Simulation summary

At the PET-OMAD-S (machine-learned potential) level, ordered AlAs₀.₂₅Sb₀.₇₅ (space group #115) shows an elastic constant C44 of 38.40 GPa, a Poisson's ratio (Hill average) of 0.272, a Vickers hardness (empirical estimate) of 4.438 GPa, a longitudinal speed of sound in a polycrystal of 4.759 km/s, a transverse speed of sound in a polycrystal of 2.664 km/s and an elastic Debye temperature of 292.6 K.

At the r²SCAN+D3(BJ) level, titanium ditelluride (space group #160) (remark: without LO-TO splitting) shows a top optical phonon of 275 cm⁻¹.

At the PBE0-1/3 level, HfSSe (space group #156) (-0.8% equibiaxial strain in (0001)) shows a theoretical smallest direct gap of 2.976 eV.

At the HSE06 level, Sn₃STe₅ (space group #156) (remark: doubtful: it includes the strain energy of another functional's geometry) shows an energy of formation of -0.03 eV per atom.

At the PBEsol level, Ca₆HfS₈ (space group #225) shows a bulk modulus of 55 GPa.

According to r2SCAN, Hf4SnC2As (space group P-6m2) has a resistivity from phonons at 300 K (in the basal plane) of 13.94 μΩ cm, a resistivity from phonons at 300 K (along c) of 56.45 μΩ cm, an electron-phonon coupling constant λ of 0.196 and an electrons' mean free path at 300 K of 14.54 nm.

At the PET-MAD-S 1.6+D3(BJ) (machine-learned potential) level, ordered Cs₀.₅Rb₀.₅F (space group #123) shows a volume of 21.4 Å³ per atom.

According to HSE06, zircon-type titanium orthosilicate has a theoretical band gap of 4.41 eV.

According to r2SCAN, Ca₂ZnAs₂ (space group #36) has a mean electronic relative permittivity of 9.187 and a long-wavelength refractive index (mean over directions) of 3.031.

At the AFQMC level, MgZn₂P₂ (space group #164) shows a cohesive energy of 2.668 eV/atom.

According to rev-vdW-DF2, CsLiHfBr₄Cl₂ (space group #5) (remark: doubtful) has a mean electron mass of 2.48 electron masses.

At the r2SCAN level, CdHg₂STe₂ (space group #21) shows a lowest optical phonon at the zone centre (negative if imaginary) of -34.22 cm⁻¹.